Simulation summary

SCAN run on (0 1 0) ordered Na₀.₅Li₀.₅SbSe₂ surface (Cm, monoclinic), 8.6 Å slab finished: computed VBM–CBM gap = 0.44 eV
PBE run on molybdenum diarsenide (MoAs₂) (I4/mmm, tetragonal), (1 0 0) facet, 8.4 Å slab finished: computed VBM–CBM gap = 0.00 eV; vs experiment: bulk MoAs2 (C2/m): band gap 0 eV (a metal, no gap)
HSE06@PBE run on HfSSe (P3m1, trigonal), freestanding sheet, 5-layer-thick film finished: computed VBM–CBM gap = 1.38 eV
PBE0@PBE run on orthorhombic MgSiN2 (Pna21), (100) surface, 5.3 Å film finished: computed VBM–CBM gap = 4.30 eV; vs experiment: bulk MgSiN2 (Pna21): band gap 5.6 eV (X-ray emission and absorption)